First-principles data

* ZrNbCSn (P-3m1): r2SCAN meta-GGA near-Fermi-level density of states (DOS, window half-width ≈ 0.2 eV) 0.385 states/eV per atom